At the PBE+D3(BJ) level, TaMo3S6Se2 (Pm) (-1% biaxial strain in the (001) plane) shows an atomic volume of 18 Å³/atom. According to PET-OMAD-S (machine-learned potential), HfTi$_3$N$_4$ (hafnium titanium nitride) (C2/m, monoclinic) (biaxially strained by -3% in the (100) plane, cell otherwise fixed) has a strain energy per atom of 33.76 meV/atom and a direction-averaged in-plane stress σ$_{ip}$ (positive for tension) of -20.00 GPa. At the DFT-PBEsol level, La$_2$ScAlO$_6$ (lanthanum scandium aluminum oxide) (I4/m, tetragonal) (biaxially strained by +1.5% in the (100) plane, cell otherwise fixed) shows an average electron effective mass of 0.69 mₑ. At the DFT-PBEsol level, YScTa$_2$O$_8$ (yttrium scandium tantalum oxide) (P2, monoclinic) (+0.8% (001) biaxial strain) (remark: doubtful) shows an average electron effective mass of 1.87 mₑ.